Calculated properties

Q: What does LAK on r2SCAN geometries give for a Zn atom (bonded to 4 O; 2.52 Å from the defect) at an O vacancy (charge +2; the missing O was bonded to 2 In, 1 Ga and 1 Zn; nearest metals In at 2.3 Å, In at 2.3 Å, Zn at 2.5 Å, Ga at 2.9 Å and Ga at 3.2 Å) in amorphous InGaZnO4 (a-InGaZnO4) (remark: such values missed their lab check; a learned potential made the glass)?
A: The ⁶⁷Zn quadrupole coupling C_Q (eQV_zz/h) is -36.1 MHz.